Computed values

Calculations on Al3Nb3C4 (P-3m1) (at 5 GPa) with PBEsol yield a calculated band gap of 0.0 eV. Calculations on HfTi2Mo3N6 (P3m1) with LDA yield a formation energy of -1.6 eV per atom. Calculations on TiSi5N8 (R-3m) with PBE yield a volume of 9 Å³ per atom. With HSE06@PBE, we obtain for ordered Si2.5Ge0.5N4 (Cc) (+2% biaxial strain in the (001) plane) a calculated band gap of 5.4 eV.